Calculated properties

Formula  Symmetry  Case  Theory  Result
Ba2PbS4Sr  P2/m  -  DFT-PBEsol  bulk modulus 51 GPa
IrNiSr  Imma  uniaxial [100] strain of -1.6%  DFT-HSE06  calculated band-gap energy 0.00 eV